DFT results

With DFT-r2SCAN, we obtain for CuAgB2Se4 in I-4 (remark: doubtful: the cell and its end members may not have kept one structure) an energy of mixing from CuBSe2 and AgBSe2 in the I-42d structure of 27.09 meV/atom.